Simulation summary

- chalcopyrite-type CuPN2: QSGW calculated lowest direct bandgap 4.306 eV
- Pb3ZnSeTe3 in No. 156: HSE06 calculated lowest direct bandgap 1.652 eV, median optical transition energy 4.223 eV
- InTe, sheet, on the lattice of InSe: HSE06@PBE calculated lowest direct bandgap 2.527 eV
- C8H6Br4 in No. 2, P = 6 GPa: TASK calculated lowest direct bandgap 3.555 eV
- K3Na2AuO2Te in No. 115, under biaxial strain of +2% in the (001) plane, other dimensions fixed: RS-DDH+SOC calculated lowest direct bandgap 3.782 eV
- Pb2CdSnTe4 in No. 160: GW (G0W0 from PBE) calculated lowest direct bandgap 0.877 eV
- SrZnSSe in R3m: HSE06 calculated lowest direct bandgap 2.693 eV, direction-averaged hole mass m_h (harmonic mean) 0.467 m_e
- La3CuSiSe7 in No. 173: HSE06 calculated lowest direct bandgap 2.515 eV
- HfZrPt2AlBi in No. 82, +2% [001] uniaxial strain: PBEsol calculated lowest direct bandgap 0.886 eV
- Ag2SiS3 in No. 9: HSE06 calculated lowest direct bandgap 2.593 eV
- NaF5 in No. 141, P = 10 GPa: evGW0@PBEsol calculated lowest direct bandgap 1.784 eV, median optical transition energy 2.112 eV
- LaLuO3 in P3m1: HSE06@PBE calculated lowest direct bandgap 6.300 eV; vs experiment: LaLuO3 (perovskite, Pnma): optical gap = 5.6 eV